Calculated properties

Q: What does HSE06 ΔSCF on r2SCAN geometries give for a Zn atom (neighbours O at 1.86, 1.89 and 1.90 Å; nearest metal Ga at 2.96 Å) in a-InGaZnO4 (low density, 4.75 g/cc) (quenched structure 2, no defects) (remark: not checked against measurements; a learned potential made the glass)?
A: The Zn 2p BE shift vs. mean Zn BE of the defect-free film is 0.78 eV.